α-quartz SiO2 in No. 154, interstitial hydrogen atom, charge 0, spin 1/2, about C2 symmetry, nucleus: Si with 4 O at 1.61 to 1.62 Å, 2.47 Å from the atom with the most spin, mean of 2 alike by DFT-HSE06 (remark: this charge is never the stable one; the isotropic part lacks core polarization) => smallest-magnitude principal value of the ²⁹Si hyperfine tensor 2.65 MHz, middle principal silicon-29 HFC value by magnitude 4.41 MHz, largest-magnitude principal component of A(²⁹Si) 4.49 MHz
diamond cubic Si in Fd-3m, Rh on Si's site, charge 0, spin 1/2, about C3v symmetry, nucleus: Si with 4 Si at 2.35 to 2.36 Å, 3.79 Å from the atom with the most spin, mean of 3 alike by DFT-HSE06 (remark: sensitive to the k-mesh; the isotropic part lacks core polarization) => smallest-magnitude principal value of the ²⁹Si hyperfine tensor -19.2 MHz, middle principal silicon-29 HFC value by magnitude -19.8 MHz, largest-magnitude principal component of A(²⁹Si) -30.1 MHz
beta-Si3N4, interstitial titanium atom, charge +1, spin 3/2, about S6 symmetry, nucleus: Si with 4 N at 1.71 to 1.76 Å, 2.82 Å from the atom with the most spin, mean of 6 alike by DFT-HSE06 (remark: the isotropic part lacks core polarization) => smallest-magnitude principal value of the ²⁹Si hyperfine tensor 0.57 MHz, middle principal silicon-29 HFC value by magnitude 0.74 MHz, largest-magnitude principal component of A(²⁹Si) -1.85 MHz
Si2N2O in Cmc21, N on O's site next to a vacancy of O, charge +2, spin 1/2, about Cs symmetry, nucleus: Si with 1 O at 1.62 Å and 3 N at 1.72 to 1.73 Å, 3.22 Å from the atom with the most spin, mean of 2 alike by DFT-HSE06 (remark: the isotropic part lacks core polarization) => smallest-magnitude principal value of the ²⁹Si hyperfine tensor 0.85 MHz, middle principal silicon-29 HFC value by magnitude 1.85 MHz, largest-magnitude principal component of A(²⁹Si) 2.06 MHz
4H-SiC, oxygen at the carbon position next to a vacancy on the silicon sublattice, 4H polytype, charge 0, spin 1, on the hexagonal site of C and the quasi-cubic site of Si, about Cs symmetry, nucleus: Si with 4 C at 1.82 to 1.90 Å, 1.82 Å from the atom with the most spin, mean of 2 alike, the lower in isotropic coupling's size of 2 such by DFT-HSE06 (remark: the isotropic part lacks core polarization) => smallest-magnitude principal value of the ²⁹Si hyperfine tensor 11.6 MHz, middle principal silicon-29 HFC value by magnitude 12.4 MHz, largest-magnitude principal component of A(²⁹Si) 13.1 MHz